polar orthorhombic (Pca21) ZrO2 with Sr on 6.25% of the cation sites and Mo on 6.25% of the cation sites, stress-free, one quasi-random Zr28Sr2Mo2O64 cell, uniform polarization reversal with the polar and spacer layers swapping roles by LDA (remark: the same calculation in r2SCAN+rVV10 missed its lab check; real films switch at far lower fields) → ideal coercive field from the steepest point of the switching energy profile, forward 8.9 MV/cm, intrinsic coercive field from max. dE/dP along the path, backward switching 8.3 MV/cm
amorphous indium gallium zinc oxide with an atomic ratio of In:Ga:Zn = 1:3:2, O atom (bonded to 1 Ga and 3 Zn; to 2 Ga and 1 Zn without the defect; 3.41 Å from the defect) at interstitial H (charge +1; as a hydroxyl; nearest metals Ga at 2.3 Å, Zn at 2.4 Å, Zn at 2.4 Å, Ga at 2.7 Å and Zn at 2.7 Å) by HSE06 on r2SCAN geometries (remark: such values missed their lab check; a learned potential made the glass; the sign means little, as η is near 1) → electric quadrupole coupling constant C_Q of the O-17 nucleus 2.20 MHz
2H-MoSe₂ (P6₃/mmc), Sc_{Mo} by DD-RSH-CAM (remark: this method missed its lab check on levels) → ZPL energy for electron capture by the 0 charge state 1.09 eV, relaxation energy for electron capture in charge state 0 0.03 eV, luminescence peak if a centre of charge 0 captures an electron radiatively 1.05 eV, emission FWHM at room temperature for electron capture in charge state 0 0.10 eV
SiH₂I–I bond-breaking step SiH₂I₂* → SiH₂I* + I* on Si-terminated NbSi₂(10-12) with 7.8 CH₃O nm⁻² preadsorbed, surface cell area 1.53 nm² by optB88-vdW//rev-vdW-DF2 (remark: the same calculation in rev-vdW-DF2 missed its lab check on clean surfaces' barriers; the surface itself rearranges; the layer rearranges into a higher form than its reference, and a lower one may exist; an adsorbed state may be short-lived; the saddle has no imaginary mode on a rigid slab) → Ea of the reverse step, with the products adsorbed apart as the reference 1.91 eV
low quartz (SiO₂), (B_{Si} + Naᵢ) complex, charge -1, spin 1/2, about C1 symmetry, nucleus: O with 2 Si at 1.60 to 1.66 Å, 1.66 Å from the atom with the most spin by DD-PBE0 on HSE06 geometries (remark: this charge is never the stable one) → ¹⁷O isotropic hyperfine coupling constant -53.9 MHz, electron–nuclear dipolar coupling constant T for ¹⁷O (A∥ = A_iso + 2T) -2.62 MHz, e²qQ/h for ¹⁷O -5.79 MHz, spin density integrated over the atom's Voronoi cell 0.025 electrons
m-HfO₂, (Ta_{Hf} + Nᵢ) complex, lowest-energy configuration for each charge state by DD-r2SCAN (remark: not checked against measurements) → algebraically smallest eigenvalue of Pij, the elastic dipole tensor, in the 0 charge state (positive if the crystal expands) -3.4 eV, middle principal value of the elastic dipole tensor Pij at q = 0 (positive = expands the crystal) 4.0 eV, maximum eigenvalue of the elastic dipole tensor Pij for q = 0 (positive = expansive) 10.0 eV
amorphous indium gallium zinc oxide with an atomic ratio of In:Ga:Zn = 5:1:6, O atom (bonded to 3 In and 1 Zn at 2.12 to 2.20 Å), pristine structure from quench run 6 by HSE06 on r2SCAN geometries (remark: such values missed their lab check; a learned potential made the glass) → electric quadrupole coupling constant C_Q of the O-17 nucleus -2.66 MHz
gas-phase formation of NbH₄Cl and BH₂Cl from NbH₃Cl₂ and BH₃ via ligand exchange by PBE0-D3(BJ)//ωB97X-D3(BJ) (remark: not checked against measurements) → molar reaction enthalpy ΔrH at T = 298 K 109.4 kJ mol⁻¹
TaN (P-62m), Mn in solid solution, chemical potentials bounded by the elemental phases or spontaneous vacancy formation, competing compounds not considered by RPBE on r2SCAN geometries (remark: the same calculation in r2SCAN missed its lab check; may not be converged with the cell's size; this route is in doubt) → equilibrium activation energy for diffusion by the Ta vacancy mechanism, relative to its most stable site (Ta-rich limit) 6.34 eV, activation energy for Ta-vacancy-mediated diffusion at equilibrium under N-rich conditions, referenced to the most stable site 4.37 eV
wurtzite ZnO, (N_{O} + Na_{Zn}) complex, charge -1, spin 1/2, about C3v symmetry, nucleus: O with 4 Zn at 1.96 to 2.01 Å, 3.01 Å from the atom with the most spin, mean of 3 alike by r2SCAN on HSE06 geometries → e²qQ/h for ¹⁷O 0.43 MHz, spin density integrated over the atom's Voronoi cell 0.026 electrons
single S atom inserted into amorphous WSi₂, in one cell, at the highest saddle of the easiest endless path, with nearby atoms Si 2.11, Si 2.12, Si 2.34, W 2.72 Å away, without zero-point energy by r²SCAN (remark: not checked against measurements; a most stable site has a host atom moved to another place, and a lower one may have been missed; for H in metallic glasses such barriers are mostly above the measured ones; a learned potential made the glass) → activation energy of the diffusion coefficient 3.57 eV
zircon-type ZrSiO₄, (Va_{Zr} + Hᵢ) complex, charge -3, atom: O with 1 Si at 1.59 Å and 1 Zr at 2.06 Å, 2.2 Å from the defect by HSE06 ΔSCF on r2SCAN geometries (remark: such values missed their lab check) → O 1s binding energy shift with respect to the pristine bulk -2.06 eV
gas-phase conversion of Sn(CH₃)₄ to Sn(CH₃S)(CH₃)₃ via protonolysis by CH₃SH with release of CH₄ by PW6B95-D3(BJ)//ωB97X-D3(BJ) (remark: the same calculation in ωB97M-V missed its lab check on activation energies) → H(TS) − H(separated reactants) at 298 K on the singlet (S = 0) surface 150.7 kJ mol⁻¹
C₂H₄ adsorbed on H-terminated Ge(100)-(2×1) with one H per dimer atom, molecular adsorption, coverage 0.78 nm⁻² by HSE06-D3//r2SCAN+rVV10 (remark: not checked against measurements; at best metastable, as a reacted form is lower in r2SCAN+rVV10) → E_ads (negative for stable adsorption) -0.23 eV
the reaction Hf(N(CH3)2)2(NH2)(Cp)* → Hf(N(CH3)2)2(Cp)* + NH2* on Hf/N-terminated HfN(100) by RPBE//rev-vdW-DF2 → barrier height from the adsorbed reactant to the transition state 0.79 eV
out-diffusion of C toward the Si/Ti-terminated C54 TiSi₂(131) surface, with a < b < c, C at 1.4 atoms/nm², initial state the most stable site at most 2.15 Å beneath the surface, final state the most stable surface site by r2SCAN+rVV10 + harmonic transition-state theory on rescaled rev-vdW-DF2 geometries and vibrations (remark: not checked against measurements; a host atom moved far off its site; a lower minimum on the inner side makes the barrier from there higher; the highest saddle may be that of a move along the surface; rough, as the saddle is mainly a motion of other atoms; the saddle leads to a state with a displaced host atom) → log10 of the rate coefficient in 1/s at 200 °C 9.4, log10 of the rate coefficient in 1/s at 300 °C 10.0, log10 of the rate coefficient in 1/s at 400 °C 10.4
F⁻ attack on a Si(GeH₃)(OH)F-GeH₃ cluster representing SiGe with Si–Ge bond rupture in aqueous medium, 3 added explicit waters, c(etchant) = 1 mol/L, along the associative path by ωB97M-V/C-PCM//B3LYP-D4 (remark: this method missed its lab check; in ωB97M-V/SMD it lies below a neighboring minimum, so is no barrier from that side) → activation free energy from the separated reactants to the first transition state (Si–F bond formation) at 25 °C 14.3 kJ mol⁻¹
elementary step SiH₂I₂* → SiHI₂* + H* on δ-phase Ni₂Si(100) in the b < a < c axis setting (Ni termination) with Si pre-adsorbed at 13.4 per nm², surface cell area 1.05 nm² by harmonic transition-state theory on RPBE//rev-vdW-DF2 (remark: the surface itself rearranges) → common logarithm of the rate constant of the back reaction in s⁻¹ per site, at 300 °C and unit coverages -3.2, log10 of the reactive sticking coefficient at 300 °C -10.5
zinc-blende GaSb, (Zn_{Ga} + Va_{Sb}) complex, lowest-energy configuration for each charge state by HSE (remark: not checked against measurements) → defect relaxation volume for q = 0 -14.7 Å³, biaxial strain coefficient of the defect formation energy ((001) plane, tensile positive), lowest value over all orientations, charge state 0 24 meV/%, (dE_f/dε_∥)_max over orientations, (001) biaxial strain, tension positive, q = 0 122 meV/%, strain derivative of the defect formation energy for uniaxial stress along [110] (tensile strain positive), charge state 0, minimum over defect orientations 3 meV/%, strain derivative of the defect formation energy for uniaxial stress along [110] (tensile strain positive), charge state 0, maximum over defect orientations 115 meV/%
an extra Au atom in amorphous InGaZnO4, mean over cells' lowest sites by HSE06 on r2SCAN geometries (remark: not checked against measurements; a learned potential made the glass) → (3+/+) charge transition level above the VBM 1.04 eV
IrO₂ (P4₂/mnm), rutile structure, uniaxial tensile stress along [001] by r²SCAN (remark: not checked against measurements; run without spin, though a magnetic state lies lower at the highest stress; approximate; only a few wavevectors were tested) → true stress at the onset of the first instability (soft phonon mode) 62.6 GPa, tensile engineering strain at first instability 14.0 %
amorphous InGaZnO4 (cooled at 3 K/ps), O atom (of a hydroxyl; neighbours Ga at 1.95 Å (which has 5 O), In at 2.12 Å (6 O); H at 0.982 Å; 0.98 Å from the defect) at interstitial H (charge +1; as a hydroxyl; nearest metals Ga at 2.3 Å, Ga at 2.6 Å, In at 2.8 Å, Zn at 2.9 Å and In at 3.0 Å), 1 eV broadening, energy scale calibrated to ZnO's measured peak by r2SCAN with a full core hole (remark: not checked against measurements; a learned potential made the glass; includes a lasting rearrangement of the glass) → oxygen K-edge photoabsorption cross section at peak 1 of 2 0.77 Mb, absolute height of the 2nd of 2 peaks in the oxygen K-edge absorption spectrum 1.42 Mb
product complex (PC) for the ligand exchange PtF₆(g) + Al(CH₃)₂Cl(g) → PtClF₅(g) + Al(CH₃)₂F(g), S = 1 by ωB97X-D3(BJ) → entropy change from the isolated reactants at 298 K and 1 bar -138.0 J/(mol K), length of the shorter additional bond between the reactants (F-Al) 1.84 Å, Mayer bond order of the shorter additional F-Al bond between the two reactants 0.60, F–Al bond length for the longer additional bond between the two reactants 1.89 Å, Mayer BO (F-Al, longer additional reactant–reactant bond) 0.53, r_F–Cl (extra reactant–reactant bond) 4.07 Å
bixbyite-structure In₂O₃(111) fluorinated to 3.4 F per nm², ligand transfer F* + AlCl(CH3)2 → Cl* + AlF(CH3)2, which hands Cl to a top In atom (originally bonded to 3 O and 3 F), 1.78 nm² surface cell by RPBE//r2SCAN+rVV10 (remark: not checked against measurements; the reagent may bind far more strongly at the surface's O) → energy of adsorption before the reaction step (negative if bound) -1.17 eV
amorphous In-Ga oxide (In:Ga = 1:2), O atom (bonded to 1 In and 2 Ga at 1.82 to 2.18 Å), defect-free, quenched sample 4 by HSE06 on r2SCAN geometries (remark: such values missed their lab check; a learned potential made the glass) → electric quadrupole coupling constant C_Q of the O-17 nucleus 5.56 MHz
slab model of the tetragonal Hf₀.₅Zr₀.₅O₂ (001) surface (P42/nmc, free-standing, 4 cation layers), Miller indices for a 3.6 × 3.6 × 5.2 Å cell, alternating Hf and Zr planes, relaxed in-plane lattice, areas of the as-cut cell, unpassivated by r2SCAN+rVV10 (remark: this method missed its lab check; the film left that phase as it relaxed, and what it became depends on the search) → Δd_1,2/d_bulk (cation layers counted from the surface, average of both surfaces) -6.4 %, Δd_2,3/d_bulk (cation layers counted from the surface, average of both surfaces) 11.0 %
MgZnO₂(Pmc21):Ge_Zn 12.5%, 2.6×10²¹ cm⁻³, long-range-ordered alloy, q = 0 dopant with periodic images, r2SCAN lattice of the undoped host, site point group m, no SOC by HSE06 on r2SCAN geometries (remark: not checked against measurements; the host is distorted throughout the cell; another form is close in energy, and other methods may prefer it) → calculated HOMO–LUMO gap of the doped supercell over the sampled k-points 2.821 eV
NbN (Fm-3m), under uniaxial compression along [110], all other stress components relaxed by RPBE (remark: in r2SCAN the structure is unstable, or nearly so, even before it's strained) → compressive true stress σ_true at 0.8% compressive strain 1.77 GPa, compressive true stress σ_true at 2% compressive strain 5.02 GPa, compressive true stress σ_true at 4% compressive strain 11.0 GPa, compressive true stress σ_true at 5% compressive strain 13.3 GPa, compressive true stress σ_true at 6% compressive strain 15.2 GPa, compressive true stress σ_true at 6.5% compressive strain 15.3 GPa
Hf_1 on clean AlN(10-10) by transition-state theory on r2SCAN+rVV10 (remark: this method missed its lab check on barriers; the adatom is metastable, as it's lower once it enters or rearranges the surface; assumes that the spin changes freely along the path) → rate constant k_hop(25 °C) per path, second easiest direction 2.1e-43 s⁻¹, rate constant k_hop(100 °C) per path, second easiest direction 3.6e-32 s⁻¹, rate constant k_hop(250 °C) per path, second easiest direction 2.4e-19 s⁻¹, rate constant k_hop(400 °C) per path, second easiest direction 3e-12 s⁻¹
bond scission in H₂O* yielding OH* + H* on Si-terminated HfSi(210) (axes chosen so that b < c < a) by rev-vdW-DF2 (remark: not checked against measurements) → surface reaction energy ΔE, each adsorbate in its own cell -0.54 eV
the reaction IrCl(CO)3* → IrCl(CO)2* + CO* on Al/Ir-terminated IrAl(110) precovered with 15.6 Ir per nm², 1.02 nm² cell by optB88-vdW//rev-vdW-DF2 (remark: the same calculation in rev-vdW-DF2 missed its lab check on clean surfaces' barriers; it may split as it lands; the barrier may be far too high, as the path may not begin at the reactant's lowest pose) → barrier height from the adsorbed reactant to the transition state 0.51 eV
amorphous Ga-Zn-O with Ga:Zn = 2:1, O atom (of a hydroxyl; neighbours Ga at 1.87 Å (which has 5 O), Ga at 1.98 Å (5 O); H at 0.980 Å; 0.98 Å from the defect) at interstitial H (charge +1; as a hydroxyl; nearest metals Ga at 2.4 Å, Zn at 2.5 Å, Ga at 2.6 Å, Ga at 3.0 Å and Ga at 3.1 Å) by r2SCAN ΔSCF (remark: a learned potential made the glass; without the cell's charged background, about 0.2 eV higher per unit of positive charge) → O 1s binding energy relative to the average for oxygen in the defect-free film 1.37 eV